Simulation summary

r2SCAN+D3(BJ) run on elemental chlorine [#61] finished: hole mass (harmonic mean over directions) = 2.646 m_e
DFT (PBEsol) run on Ti3Si5C8 [#156] finished: volume = 11.3 Å³ per atom
rev-vdW-DF2 run on Ta4MoSSe9 [R3m], +2.4% biaxial strain in the (0001) plane finished: density of states within about 0.4 eV of the Fermi level = 0.559 states/eV per atom
DFT (r2SCAN) run on ordered Cd0.2Mg0.8O [#139] finished: density = 4.677 g/cm³, mean distance to the nearest neighbour = 2.079 Å, lattice constant a = 3.080 Å, lattice constant c = 21.68 Å, mean distance from the Mg site to its 6 nearest neighbours = 2.159 Å
TM run on MgLa2CoC [#123], under an applied pressure of 8 GPa finished: density of states within about 0.2 eV of the Fermi level = 0.679 states/eV per atom
r2SCAN+D3(BJ) run on ordered AuAl0.5Ga0.5Se2 [#23] finished: density = 6.978 g/cm³, mean distance to the nearest neighbour = 2.426 Å, lattice constant a = 6.213 Å, lattice constant b = 6.652 Å, lattice constant c = 9.288 Å, mean distance from the Se site to its 3 nearest neighbours = 2.431 Å
HISS run on Y2Zn2Cu [#12] finished: volume = 21.1 Å³ per atom
DFT (PBEsol) run on La3LuSc2O9 [P3m1], -3% biaxial strain in the (0001) plane finished: energy relative to the unstrained cell = 20.86 meV/atom, mean in-plane stress, positive in tension = -8.166 GPa